According to HSE06 on r2SCAN geometries, an H atom (of a hydroxyl; nearest O at 0.974 and 1.88 Å; its O has In at 2.06 Å (which has 5 O), In at 2.12 Å (6 O)) at interstitial H (charge -1; as a hydroxyl; nearest metals Zn at 2.2 Å, In at 2.4 Å, In at 2.6 Å, Ga at 2.7 Å and Zn at 3.2 Å) in amorphous oxide with a metal composition of In:Ga:Zn = 4:1:1 (remark: such values missed their lab check, which had only other elements; a learned potential made the glass; the structure isn't a minimum in HSE06; metals trap two of the electrons, and in HSE06 such forms are almost never as stable as charge +1; includes a lasting rearrangement of the glass) has a ²H quadrupole coupling constant C_Q of 0.263 MHz and an asymmetry ηQ of the quadrupole coupling tensor of 0.09.